First-principles data

Calculations on YSc$_{2}$Al$_{2}$N$_{5}$ (space group C2/m) (-0.5% biaxial strain in the (001) plane) with r²SCAN yield a maximum distance from Sc to its first-shell neighbors of 2.312 Å and a strain perpendicular to the (001) plane of 0.192 %.
Calculations on Sc2IrAgAl4 (space group Amm2) (-1.5% biaxial strain in the (010) plane) with r²SCAN yield a maximum distance from Sc to its first-shell neighbors of 3.275 Å and a strain perpendicular to the (010) plane of 1.204 %.
Calculations on Sc$_{2}$S$_{3}$ (space group Fddd) (+1.6% uniaxial strain along [001]) with HSE06 yield a maximum distance from Sc to its first-shell neighbors of 2.634 Å and an avg. transverse strain ε$_{T}$ of -0.360 %.
With PBEsol, we obtain for ScTaO4 (space group Cmmm) (-1% uniaxial strain along [010]) a maximum distance from Sc to its first-shell neighbors of 2.119 Å and an avg. transverse strain ε$_{T}$ of 0.131 %.
Calculations on Sc$_{6}$CoNi (space group Pmmm) (+1.2% uniaxial strain along [010]) with PBEsol yield a maximum distance from Sc to its first-shell neighbors of 3.298 Å and an avg. transverse strain ε$_{T}$ of -0.439 %.
With r²SCAN, we obtain for Sc4GeSe3 (space group P2/c) (-2% biaxial strain in the (001) plane) a maximum distance from Sc to its first-shell neighbors of 2.806 Å and a strain perpendicular to the (001) plane of 1.703 %.
Calculations on Sc$_{4}$ZrO (space group C2/c) (+3% uniaxial strain along [100]) with r²SCAN yield a maximum distance from Sc to its first-shell neighbors of 2.293 Å and an avg. transverse strain ε$_{T}$ of -0.735 %.
Calculations on BaScAuTe3 (space group Cmcm) with HSE06 yield a maximum distance from Sc to its first-shell neighbors of 3.022 Å.
Calculations on ScGa3Al3N7 (space group Cm) (-3% uniaxial strain along [010]) with r²SCAN yield a maximum distance from Sc to its first-shell neighbors of 2.101 Å and an avg. transverse strain ε$_{T}$ of 0.723 %.
With r²SCAN, we obtain for Sc$_{4}$P$_{3}$S (space group Cmmm) (+0.8% biaxial strain in the (100) plane) a maximum distance from Sc to its first-shell neighbors of 2.692 Å and a strain perpendicular to the (100) plane of -0.454 %.
With PBEsol, we obtain for Sc$_{3}$Fe$_{2}$RuSi$_{3}$ (space group Amm2) (-2.4% biaxial strain in the (001) plane) a maximum distance from Sc to its first-shell neighbors of 2.956 Å and a strain perpendicular to the (001) plane of 1.920 %.
With HSE06, we obtain for Sc$_{5}$GaN$_{6}$ (space group C2/m) (+1% biaxial strain in the (001) plane) a maximum distance from Sc to its first-shell neighbors of 2.265 Å and a strain perpendicular to the (001) plane of -0.409 %.
Calculations on Sc$_{2}$Si$_{4}$O$_{11}$ (space group P$\bar{1}$) (-1.6% uniaxial strain along [100]) with r2SCAN+D3(BJ) yield a maximum distance from Sc to its first-shell neighbors of 2.083 Å and an avg. transverse strain ε$_{T}$ of 0.463 %.
Calculations on Sc$_{4}$Bi$_{3}$Se (space group Cmmm) (at 3 GPa) with r²SCAN yield a maximum distance from Sc to its first-shell neighbors of 2.981 Å and a (V − V$_{0}$)/V$_{0}$ of -4.013 %.
Calculations on Y$_{6}$ScGaN$_{8}$ (space group P2/m) (+3% biaxial strain in the (001) plane) with r²SCAN yield a maximum distance from Sc to its first-shell neighbors of 2.406 Å and a strain perpendicular to the (001) plane of -1.482 %.
Calculations on ScZr2In3 (space group Cmmm) (-3.6% biaxial strain in the (010) plane) with r²SCAN yield a maximum distance from Sc to its first-shell neighbors of 3.166 Å and a strain perpendicular to the (010) plane of 3.401 %.
Calculations on Sc$_{3}$S (space group Cmcm) (-1.5% uniaxial strain along [010]) with r²SCAN yield a maximum distance from Sc to its first-shell neighbors of 2.804 Å and an avg. transverse strain ε$_{T}$ of 0.328 %.
Calculations on Sc$_{2}$ZrNiCu$_{2}$Al$_{3}$ (space group Amm2) (+1.5% biaxial strain in the (100) plane) with r²SCAN yield a maximum distance from Sc to its first-shell neighbors of 3.029 Å and a strain perpendicular to the (100) plane of -2.515 %.
Calculations on ScTaC$_{2}$ (space group Pmmn) (-3% uniaxial strain along [100]) with r²SCAN yield a maximum distance from Sc to its first-shell neighbors of 2.329 Å and an avg. transverse strain ε$_{T}$ of 0.608 %.
With r²SCAN, we obtain for La$_{4}$Sc$_{4}$Ge$_{4}$CN (space group Cmmm) (+1.6% uniaxial strain along [100]) a maximum distance from Sc to its first-shell neighbors of 2.253 Å and an avg. transverse strain ε$_{T}$ of -0.260 %.
Calculations on Sc$_{4}$N$_{2}$Te$_{3}$ (space group Pnma) (+1.5% uniaxial strain along [100]) with HSE06 yield a maximum distance from Sc to its first-shell neighbors of 2.106 Å and an avg. transverse strain ε$_{T}$ of -0.397 %.
Calculations on thortveitite-type Sc$_{2}$Ge$_{2}$O$_{7}$ (at 6 GPa) with HSE06 yield a maximum distance from Sc to its first-shell neighbors of 2.155 Å and a (V − V$_{0}$)/V$_{0}$ of -3.634 %.
With r²SCAN, we obtain for LaScAl$_{2}$O$_{6}$ (space group Imm2) a maximum distance from Sc to its first-shell neighbors of 2.182 Å.
With r²SCAN, we obtain for HfSc2PdCu2Zn3 (space group Amm2) (+0.75% biaxial strain in the (001) plane) a maximum distance from Sc to its first-shell neighbors of 3.426 Å and a strain perpendicular to the (001) plane of -1.041 %.
Calculations on Sc4SnSe3 (space group Cmmm) (-0.75% biaxial strain in the (010) plane) with r²SCAN yield a maximum distance from Sc to its first-shell neighbors of 2.820 Å and a strain perpendicular to the (010) plane of 0.219 %.
With r²SCAN, we obtain for Sc$_{2}$CuC$_{2}$ (space group C2/m) (-2% uniaxial strain along [001]) a maximum distance from Sc to its first-shell neighbors of 2.436 Å and an avg. transverse strain ε$_{T}$ of 0.610 %.
Calculations on Sc$_{4}$TeS$_{2}$ (space group Cmcm) (+0.5% biaxial strain in the (010) plane) with r²SCAN yield a maximum distance from Sc to its first-shell neighbors of 2.604 Å and a strain perpendicular to the (010) plane of -0.591 %.
With r²SCAN, we obtain for YScNb$_{3}$C$_{4}$ (space group Cm) (-1.2% biaxial strain in the (001) plane) a maximum distance from Sc to its first-shell neighbors of 2.460 Å and a strain perpendicular to the (001) plane of 0.681 %.
Calculations on ScGeTe4 (space group Cmc21) (at 6 GPa) with r2SCAN+rVV10 yield a maximum distance from Sc to its first-shell neighbors of 3.011 Å and a (V − V$_{0}$)/V$_{0}$ of -13.42 %.
With HSE06, we obtain for Sc$_{2}$Te$_{3}$ (space group Fddd) (at 1.5 GPa) a maximum distance from Sc to its first-shell neighbors of 2.919 Å and a (V − V$_{0}$)/V$_{0}$ of -3.592 %.